Calculated properties

Within RPBE ΔSCF on r²SCAN+rVV10 geometries, a C atom (bonded to 3 H and Al; one of 2 alike) of intact adsorbed AlMe2(OiPr) on p(2×2)-O/Ir(111) (0.25 ML, fcc hollow) (adsorbate coverage of 0.98 per nm²) (remark: its lab check passed, but had no case like this; at best metastable, as a reacted form is lower) is found to have a core-level C 1s binding energy (from the Fermi level, calibrated to one measured line) of 282.52 eV. the splitting of surface-bound SiN(CH3)2 into surface-bound N(CH3)2 and one silicon adatom on the nickel/silicon-terminated (111) face of NiSi was studied in optB88-vdW//rev-vdW-DF2 (remark: the same calculation in rev-vdW-DF2 missed its lab check), where its activation barrier from the adsorbed reactant equals 0.15 eV. Within r²SCAN-D4//ωB97X-D3(BJ), the gas-phase dissociative ionization e⁻ + Hf(MeCp)Me(OMe) → Hf(MeCp)(OMe) + CH3⁺ + 2 e⁻ (remark: not checked against measurements) is found to have a thermochemical threshold energy at 0 K of 13.23 eV. A free-standing 0.74 nm thick (10-10) film of Si2 V1 [P6_222, #180] (11 atomic planes thick, silicon outermost on each side, initially 0.64 Å from the silicon plane beneath, conduction along [0001] at 300 K) was studied in PBEsol on rescaled r²SCAN geometries (remark: not checked against measurements), where its ballistic conductance per width (Fermi level shifted by -0.2 eV) equals 3.48 G₀/nm, its ballistic conductance per width (Fermi level shifted by -0.1 eV) equals 3.25 G₀/nm, its ballistic conductance per width (Fermi level shifted by +0.1 eV) equals 4.11 G₀/nm and its ballistic conductance per width (Fermi level shifted by +0.2 eV) equals 3.68 G₀/nm. Within transition-state theory on rev-vdW-DF2//r²SCAN+rVV10, SiH3Cl adsorbed on bare Si(100) in the p(2×2) buckled-dimer reconstruction (1.18 nm² periodic slab, gas held at 10 Pa) (remark: this method missed its lab check on desorption) is found to have a log10 of the equilibrium fractional coverage by the intact molecule, ignoring reactions (250 °C) of -7.3. Within rev-vdW-DF2, CH3C(C)CHC(C)CH3 adsorbed on Ru(0001) precovered with 3.9 O per nm² (1.02 nm² cell) (remark: this method missed its lab check on clean surfaces) is found to have a formation energy (against CH4(g) and H2(g)) of 5.38 eV and a change in adsorption energy from the clean surface (positive if weaker) of 0.74 eV. the wet-etch step in which HF and H3O⁺ in water jointly break the Si-N bond of the SiCN cluster model Si(CH3)2(NH2)-NHSiH3 (3 extra explicit H2O, [preassociated etchant] = 1 M, associative mechanism) was studied in r²SCAN-D4/SMD//B3LYP-D4 (remark: this method missed its lab check), where its Gibbs energy of the reactant complex relative to the separated reactants (25 °C) equals -38.8 kJ/mol, its Gibbs energy of the first transition state relative to the separated reactants (Si-F forms and H transfer, 25 °C) equals -14.9 kJ/mol, its Gibbs energy of the first intermediate relative to the separated reactants (adduct, 25 °C) equals -42.8 kJ/mol, its Gibbs energy of the second intermediate relative to the separated reactants (adduct, 25 °C) equals -69.2 kJ/mol, its Gibbs energy of the third transition state relative to the separated reactants (Si-N breaks, 25 °C) equals -47.7 kJ/mol and its Gibbs energy of the product complex relative to the separated reactants (25 °C) equals -95.2 kJ/mol. Within ωB97X-D3(BJ), gaseous HfCl3Br (name: bromotrichlorohafnium) is found to have a Hirshfeld charge on the Hf atom of 0.62 e, a Hirshfeld charge on each Cl atom of -0.16 e and a Hirshfeld charge on the Br atom of -0.14 e. gaseous InMe(OiPr) (name: isopropoxo(methyl)indium) was studied in ωB97X-D3(BJ), where its zero-point energy equals 3.615 eV. antipolar orthorhombic (Pbca) ZrO2 with Si on 6.25% of the cation sites (clamped to the polar phase's (001) plane at -1% biaxial strain, in its own lowest orientation, one quasi-random Zr30Si2O64 cell) was studied in r²SCAN+rVV10, where its mean Bader charge of Si equals 3.27 e, its mean Bader charge of Zr equals 2.69 e and its mean Bader charge of O equals -1.36 e. the gas-phase reaction In(nBu)Cl2 → InCl2 + nBu was studied in a collision-limit estimate on ωB97M(2)//PBE0-D3(BJ) (remark: not checked against measurements), where its log10 of an upper bound on the high-pressure rate constant in s⁻¹ (200 °C) equals -8.9, its log10 of an upper bound on the high-pressure rate constant in s⁻¹ (300 °C) equals -3.8 and its log10 of an upper bound on the high-pressure rate constant in s⁻¹ (400 °C) equals -0.3. an isolated pair of neutral Ti and Mo atoms (lowest electronic state found, the interaction energy over the bare nuclei's repulsion) was studied in scalar-relativistic r²SCAN (remark: not checked against measurements; r2SCAN's free Ti atom has a configuration that isn't the lowest in CCSD(T)), where its screening function (0.9 Å apart) equals 0.0117, its screening function (1 Å apart) equals 0.00764, its screening function (1.1 Å apart) equals 0.00495, its screening function (1.2 Å apart) equals 0.00310, its screening function (1.3 Å apart) equals 0.00183 and its screening function (1.4 Å apart) equals 0.000970. Within DFT-r2SCAN, a Li-on-In substitution (LiIn) in bixbyite In2O3 (Wyckoff position 24d, coordinated by 6 O at an average distance of 2.19 Å) is found to have a distance from the Li atom to its nearest neighbour, O (charge 0) of 2.06 Å, a displacement of the Li atom from the lattice site (charge 0) of 0.18 Å, a distance from the Li atom to its nearest neighbour, O (charge -1) of 1.97 Å, a displacement of the Li atom from the lattice site (charge -1) of 0.20 Å, a distance from the Li atom to its nearest neighbour, O (charge -2) of 2.08 Å and a displacement of the Li atom from the lattice site (charge -2) of 0.05 Å. Within one-shot HSE06 on r²SCAN+rVV10 orbitals and geometries, a vacuum-separated ZrO2 (011) slab containing 8 cation planes and constructed from the antipolar orthorhombic structure (space group Pbca) (top and bottom surfaces each with 3 H2O added per 74 Å², Miller indices of the 10.1 × 5.3 × 5.1 Å cell) (remark: the same calculation in r2SCAN+rVV10 missed its lab check) is found to have a surface energy (mean of both faces, relative to the crystal and free H2O at 0 K) of 0.5 J/m2 and an energy change from the bare film (per H2O taken up, negative if favorable) of -1.750 eV. (benzene)(1,3-cyclohexadiene)ruthenium adsorbed on hydroxylated monoclinic HfO2(-111), with 2.3 terminal OH and 2.3 bridging OH per nm² (non-dissociative adsorption, θ = 0.76 nm⁻²) was studied in HSE06-D3//r²SCAN+rVV10 (remark: not checked against measurements), where its adsorption energy (negative if bound) equals -1.11 eV. Within PBEsol + Boltzmann transport, O/OsAl(110), CsCl-type substrate, one adsorbed O atom per cell (surface area per cell: 102 Å²) (remark: the same calculation in r2SCAN missed its lab check on pure metals; the bare face reconstructs in this cell) is found to have a diffuseness 1 - p of electron scattering (share of drift momentum lost, 0 if specular) of 0.696, an added resistivity times thickness per surface of a thick film (averaged over current directions) of 7.55 μΩ cm nm, an added resistivity times thickness per surface of a thick film (current along [001]) of 3.25 μΩ cm nm, an added resistivity times thickness per surface of a thick film (current along [1-10]) of 11.88 μΩ cm nm, a diffuse-scattering cross-section per defect of 12.0 Å² and a rise in resistivity times thickness over the clean surface's, scaled to one defect per nm² of 1.30 μΩ cm nm. Within optB88-vdW//rev-vdW-DF2, the elementary step CH3N* → CH2N* + H* at the Al/Sc-terminated (111) surface of Al3Sc (remark: not checked against measurements) is found to have a reaction energy (each species adsorbed separately) of 0.65 eV. Within transition-state theory on rev-vdW-DF2//r²SCAN+rVV10, the reaction Ru(EtCp)2 → C14H17Ru* + H* (by C-H scission, with the H going to the surface's N; Ru(EtCp)2 = bis(ethylcyclopentadienyl)ruthenium) on bare TiN(100) (1.16 nm² cell, gas at 10 Pa) (remark: this method missed its lab check on sticking probabilities; crowded by its periodic images; its electronic state is in doubt; the product can fall back, so it assumes a further step that takes 1 s; with estimated vibrations) is found to have a log10 of the net rate per site in s⁻¹, ignoring competing reactions (150 °C) of -13.3, a log10 of the net rate per site in s⁻¹, ignoring competing reactions (250 °C) of -13.5, a log10 of the net rate per site in s⁻¹, ignoring competing reactions (350 °C) of -13.6 and a log10 of the net rate per site in s⁻¹, ignoring competing reactions (450 °C) of -13.7. an isolated system of two neutral copper atoms (lowest potential curve found, separated-atom asymptote set to zero) was studied in scalar-relativistic MP2 (remark: not checked against measurements), where its interaction energy (1.8 Å apart) equals -0.721 eV and its interaction energy (2 Å apart) equals -1.893 eV. Within PBE0-D3(BJ)//ωB97X-D3(BJ), the gas-phase dissociative electron attachment e⁻ + Ge(dmamp)2 → Ge(dmamp)⁻ (rearranged) + dmamp (dmamp: 1-dimethylamino-2-methyl-2-propoxo) (remark: not checked against measurements) is found to have a thermochemical threshold energy at 0 K of 3.67 eV. Within r²SCAN on r²SCAN+rVV10 geometries, a Ge atom (in Ge2H5; bonded to 2 H and Ge, and to 3 Cu of the surface) of reacted Ge2H6 (split into Ge2H5 (on Cu) and H (on Cu)) on bare Cu(111) surface (adsorbate coverage of 1.14 per nm²) (remark: other products may be lower) is found to have a Bader charge of Ge (ground state) of 0.47 e, a Bader charge of Ge (with the core hole, counting its charge) of 0.29 e and an adsorbate's gain of Bader electrons with the core hole (which overstates the charge transfer) of 0.83. the gas-phase reaction NFCl2 → NFCl + Cl was studied in a collision-limit estimate on PBE0-D3(BJ) (remark: not checked against measurements), where its log10 of an upper bound on the high-pressure rate constant in s⁻¹ (200 °C) equals 1.5, its log10 of an upper bound on the high-pressure rate constant in s⁻¹ (300 °C) equals 4.2 and its log10 of an upper bound on the high-pressure rate constant in s⁻¹ (400 °C) equals 6.1. A Cl atom (bonded to Ti, and to Al of the surface; one of 2 alike) of intact adsorbed TiCl4 on bare Al(111) surface (adsorbate coverage of 0.91 per nm²) was studied in r²SCAN ΔSCF on r²SCAN+rVV10 geometries (remark: not checked against measurements), where its core-level Cl 2p3/2 binding-energy shift (relative to Cl bonded to Ti in gaseous TiCl4, after adding the adsorbate-free surface's work function) equals -3.14 eV, its initial-state part of the Cl 2p3/2 shift (relative to Cl bonded to Ti in gaseous TiCl4, after adding the adsorbate-free surface's work function) equals -0.90 eV and its final-state (screening) part of the Cl 2p3/2 shift (relative to Cl bonded to Ti in gaseous TiCl4, after adding the adsorbate-free surface's work function) equals -2.24 eV. Within harmonic transition-state theory on rev-vdW-DF2, the dissociation of Al(acac)I2* into Al(acac)I* and I* on Al/Rh-terminated RhAl(110) (acac: acetylacetonate) (remark: this method missed its lab check on barriers; the barrier may be too low, as DFT didn't follow the whole path) is found to have a log10 of the reaction probability per collision from the gas (300 °C) of 0.0.